Within rVV10, C₂H₆Zn (P2₁/c) (external pressure of 1.5 GPa) (remark: without LO-TO splitting) is found to have a highest optical phonon frequency at Γ of 3048 cm^-1.
Within LDA, ordered In₀.₅Al₀.₅Bi (P4̄m2) (remark: without LO-TO splitting) is found to have a highest optical phonon frequency at Γ of 300 cm^-1.